Computed values

DFT (r2SCAN) gives ZnAuLaGe<sub>2</sub> (I-4m2) a number of 3d electrons per zinc atom in filled states of 10, a mean energy of the filled zinc 3d states measured from the Fermi level of -8.19 eV, a number of 4s electrons per germanium atom in filled states of 1.5, a mean energy of the filled germanium 4s states measured from the Fermi level of -9.46 eV, a number of 4p electrons per germanium atom in filled states of 3.2 and a mean energy of the filled germanium 4p states measured from the Fermi level of -3.86 eV.